| Compound | Space group | Case | Functional | Remark | Atomic volume [Å³ per atom] |
|---|---|---|---|---|---|
| ZnSiN₂ | P3m1, trigonal | (0001) biaxial strain, ε = +2% | PBEsol | - | 10.7 |
| NaP3 | R-3m | - | PET-OMat-S (machine-learned potential) | doubtful: it relaxed to a cell whose proportions differ from the given one's by over 8% | 32.5 |